## CoPt3, (111) surface slab, ≈11-Å-thick layer
DFT (LDA) results
calculated energy gap: 0.00 eV

## V2Se3, neutral Se monovacancy (site 3 of 3) in a sheet, supercell size: 30 atoms
DFT-r2SCAN results
height difference Δz between the highest and lowest atoms: 4.414 Å
mean outward NN displacement Δr around the defect: 0.296 Å
displacement d_max of the most displaced host atom: 1.040 Å

## AuNiBi2 (10-10) (space group P-3m1), 3.8-Å-thick slab
HSEsol+SOC results
density of states within about 0.2 eV of the Fermi energy: 0.181 states/eV per atom

## TaTi2O6 (space group P42/mnm), F substituting for O (site 1 of 2), 1 in 24
DFT-PBEsol results
density of states within about 0.4 eV of the Fermi energy: 0.512 states/eV per atom
DOS spin polarization near EF: 41.15 %
net spin magnetisation per cell: 4.424 Bohr magnetons
maximum atom-resolved spin moment: 0.400 Bohr magnetons

## PtNb2S4Se2 (space group C2/m), sheet, 2 layers
HSE06+D3(BJ) results
workfunction: 5.42 eV

## Ba2MgB2S6 (100) (space group C2/m), 5.0-Å-thick slab
HISS+SOC results
remark: doubtful: it includes the strain energy of another functional's geometry
surface formation energy: 0.48 J m-2

## CaAg3In (space group I4mm)
PET-OMAD-S (machine-learned potential) results
average volume per atom: 21.9 A^3/atom

## Sc8GeAs5 (space group I-4)
DFT-HSE06 results
density of states within about 0.4 eV of the Fermi energy: 0.761 states/eV per atom

## SnGe15 (space group R3m), neutral Ge monovacancy (site 5 of 15), supercell size: 48 atoms
DFT-r2SCAN results
calculated electronic gap between occupied and empty levels: 0.000 eV

## CsRb2MgBr5 (space group Immm), neutral Rb-on-Cs antisite, 36-atom cell
DD-PBE0 results
calculated largest gap near EF: 6.679 eV
calculated electronic gap between occupied and empty levels: 6.679 eV

## BaIrIn4 (space group Pmma), Hg substitutional on In (next to 2 Ir), 1 out of 16
DFT (LDA) results
density of states within about 0.4 eV of the Fermi energy: 0.434 states/eV per atom

## TaSn2 (space group P3212), As substitutional on Sn, 1 out of 18
DFT-HSE06 results
density of states within about 0.4 eV of the Fermi energy: 0.334 states/eV per atom

## TiIr2In (110) (space group P4/mmm), 6.3-Å-thick slab
DFT-PBEsol results
surface formation energy: 2.05 J m-2

## TiIrO4, (110) surface slab, thickness ≈ 9 Å, indexed as {100} in the underlying tetragonal cell, Se substituted for the outermost O
TM results
calculated energy gap: 0.00 eV

## NbIr (space group Pmma), Au substituting for Nb (site 2 of 2), 1 in 12
AM05 results
remark: doubtful: it includes the strain energy of another functional's geometry
energy of substitution: 1.10 eV

## Rh3Zn2Sb (11-20) (space group P-3m1), 8.7-Å-thick slab
DFT-r2SCAN results
⟨dNN⟩: 2.570 Å
film thickness (nucleus to nucleus): 6.971 Å
minimum nearest-neighbour distance: 2.536 Å

## MnFe2Ni2 (space group R-3m), Cu substitutional on Fe, 1 out of 14
DFT-PBEsol results
energy of substitution: 0.25 eV

## Al4Sb3P (space group P-43m)
PET-MAD-S 1.6 (machine-learned potential) results
GH: 31.24 GPa
polycrystalline Young's modulus (Hill): 79.10 GPa
AlP–AlSb mixing energy (F-43m endmembers as reference): 53.98 meV atom⁻¹
polycrystalline Poisson's ratio ν (Hill average): 0.266
theoretical Vickers hardness (Hv, empirical model): 4.717 GPa
longitudinal wave velocity of the polycrystalline aggregate: 5.031 km s⁻¹

## BaCaS2 (space group P63/mmc), Y substitutional on Ca, 1 out of 8
MACE-MPA-0 (machine-learned potential) results
energy of substitution: -0.27 eV

## Zn4SSe3 (space group P3m1), neutral Se vacancy (site 2 of 3), 32-atom cell
MS0 results
calculated largest gap near EF: 1.611 eV
calculated electronic gap between occupied and empty levels: 1.611 eV

## Nb2Co3Sn (10-10) (space group P63/mmc), 4.3-Å-thick slab
DFT (LDA) results
workfunction: 4.12 eV

## Ca2Cu3O5 (space group Cmmm), Y substituting for Ca, 1 in 8
DFT-r2SCAN results
density of states within about 0.4 eV of the Fermi energy: 0.240 states/eV per atom

## NaScTi2O6 (space group R3)
MACE-MPA-0 (machine-learned potential) results
average volume per atom: 11.3 A^3/atom

## La2Rh3NiAs4 (space group P-4m2), Ge substitutional on As (site 3 of 3), 12.5% Ge doping
DFT-r2SCAN results
cell length a: 4.375 Å
cell length c: 9.633 Å
mean distance between the dopant and its 5 nearest neighbours: 2.502 Å
change in average atomic volume: 0.277 %